Calculated properties

With r²SCAN+rVV10, we obtain for a Cu adatom on a pseudomorphic monolayer of Rh on Cu(111) (remark: not checked against measurements; the slab's magnetism may be an artefact; the added element's arrangement is assumed) an E_a for hopping along the fast-diffusion direction of 0.062 eV. Calculations on a single Mo adatom on one layer of pseudomorphic Pt on Ru(0001) with RPBE (remark: not checked against measurements; the added element's arrangement is assumed) yield an E_a for hopping along the fast-diffusion direction of 0.140 eV. With r²SCAN+rVV10, we obtain for a single Ru adatom on W(110) with 0.25 ML Ge substituted into the top layer (remark: not checked against measurements; the added element's arrangement is assumed) an E_a for hopping along the fast-diffusion direction of 0.835 eV and an E_a (exchange mechanism, adatom with surface atom) of 0.213 eV. Calculations on an individual copper adatom on a two-monolayer pseudomorphic silver film on Mo(110) with r²SCAN+rVV10 (remark: not checked against measurements; probably depends on the cell's size; the added element's arrangement is assumed) yield an E_a for hopping along the fast-diffusion direction of 0.310 eV. Calculations on a single Cu atom adsorbed on the Co(0001) surface at 1/4 ML S coverage with r²SCAN+rVV10 (remark: not checked against measurements; the added element's arrangement is assumed) yield an E_a for hopping along the fast-diffusion direction of 0.648 eV. Calculations on a single Cu adatom on Ta(110) with 0.25 ML Co substituted into the top layer with r²SCAN+rVV10 (remark: not checked against measurements; the slab's magnetism may be an artefact; the added element's arrangement is assumed) yield an E_a for hopping along the fast-diffusion direction of 0.572 eV and an E_a (exchange mechanism, adatom with surface atom) of 0.769 eV. Calculations on a single Cu adatom on a pseudomorphic monolayer Cu film on Ir(111) with DFT-PBEsol (remark: not checked against measurements; the added element's arrangement is assumed) yield an E_a for hopping along the fast-diffusion direction of 0.107 eV.